Compound & Space group & Functional & Result \\
\hline
Y6InTe5 & C2/m & r²SCAN+rVV10 & principal component of the electric field gradient at the indium site 0.64 ×10²¹ V/m²; asymmetry parameter of the electric field gradient at In 0.40; absolute value of the nuclear quadrupole coupling constant of indium 12.0 MHz; In NQR frequency ν_NQR (highest line) 1.98 MHz \\
K2NaTaTe4 & I-42m & r²SCAN+rVV10 & principal component of the electric field gradient at the potassium site -1.74 ×10²¹ V/m²; asymmetry parameter of the electric field gradient at K 0.63; absolute value of the nuclear quadrupole coupling constant of potassium 2.54 MHz; K NQR frequency ν_NQR (highest line) 1.35 MHz; principal component of the electric field gradient at the sodium site -0.79 ×10²¹ V/m²; asymmetry parameter of the electric field gradient at Na 0.00 \\
ordered LaRh2As0.5P1.5 & P-4m2 & r²SCAN & principal component of the electric field gradient at the lanthanum site 0.80 ×10²¹ V/m²; asymmetry parameter of the electric field gradient at La 0.04; absolute value of the nuclear quadrupole coupling constant of lanthanum 3.96 MHz; La NQR frequency ν_NQR (highest line) 0.849 MHz; principal component of the electric field gradient at the arsenic site -10.3 ×10²¹ V/m²; asymmetry parameter of the electric field gradient at As 0.00 \\
La2Pd4AlSn3 & P-4m2 & r²SCAN & principal component of the electric field gradient at the lanthanum site 3.39 ×10²¹ V/m²; asymmetry parameter of the electric field gradient at La 0.58; absolute value of the nuclear quadrupole coupling constant of lanthanum 16.9 MHz; La NQR frequency ν_NQR (highest line) 3.50 MHz; principal component of the electric field gradient at the aluminum site -1.12 ×10²¹ V/m²; asymmetry parameter of the electric field gradient at Al 0.00 \\
Zr4Zn3In & P4/mmm & r²SCAN & principal component of the electric field gradient at the indium site -8.71 ×10²¹ V/m²; asymmetry parameter of the electric field gradient at In 0.00; absolute value of the nuclear quadrupole coupling constant of indium 163 MHz; In NQR frequency ν_NQR (highest line) 27.1 MHz \\
HfFe4In & F-43m & r²SCAN & principal component of the electric field gradient at the hafnium site 0.00 ×10²¹ V/m²; principal component of the electric field gradient at the iron site -8.12 ×10²¹ V/m²; asymmetry parameter of the electric field gradient at Fe 0.00; principal component of the electric field gradient at the indium site 0.00 ×10²¹ V/m² \\
CsYbCoO3 & Cmcm & r²SCAN+U & principal component of the electric field gradient at the cesium site 10.2 ×10²¹ V/m²; asymmetry parameter of the electric field gradient at Cs 0.07; absolute value of the nuclear quadrupole coupling constant of cesium 0.844 MHz; Cs NQR frequency ν_NQR (highest line) 0.181 MHz; principal component of the electric field gradient at the cobalt site 9.54 ×10²¹ V/m²; asymmetry parameter of the electric field gradient at Co 0.34 \\
La2YCo2B2N3 & I4/mmm & r²SCAN & principal component of the electric field gradient at the cobalt site 5.21 ×10²¹ V/m²; asymmetry parameter of the electric field gradient at Co 0.00; absolute value of the nuclear quadrupole coupling constant of cobalt 52.9 MHz; Co NQR frequency ν_NQR (highest line) 11.3 MHz; principal component of the electric field gradient at the boron site -0.95 ×10²¹ V/m²; asymmetry parameter of the electric field gradient at B 0.00 \\
BiXeF7 & P21/c & r²SCAN+rVV10 & principal component of the electric field gradient at the bismuth site 27.3 ×10²¹ V/m²; asymmetry parameter of the electric field gradient at Bi 0.05; absolute value of the nuclear quadrupole coupling constant of bismuth 279 MHz; Bi NQR frequency ν_NQR (highest line) 46.5 MHz; principal component of the electric field gradient at the xenon site 260 ×10²¹ V/m²; asymmetry parameter of the electric field gradient at Xe 0.01 \\
AgAu3Zn8 & Fmmm & r²SCAN & principal component of the electric field gradient at the silver site 7.22 ×10²¹ V/m²; asymmetry parameter of the electric field gradient at Ag 0.68 \\
CaAg6Sn6 & Immm & r²SCAN & principal component of the electric field gradient at the calcium site 0.55 ×10²¹ V/m²; asymmetry parameter of the electric field gradient at Ca 0.44; absolute value of the nuclear quadrupole coupling constant of calcium 0.545 MHz; Ca NQR frequency ν_NQR (highest line) 0.115 MHz \\
La2Cu2Al & P4/mbm & r²SCAN & principal component of the electric field gradient at the lanthanum site 4.42 ×10²¹ V/m²; asymmetry parameter of the electric field gradient at La 0.47; absolute value of the nuclear quadrupole coupling constant of lanthanum 22.0 MHz; La NQR frequency ν_NQR (highest line) 4.61 MHz; principal component of the electric field gradient at the copper site 6.65 ×10²¹ V/m²; asymmetry parameter of the electric field gradient at Cu 0.16 \\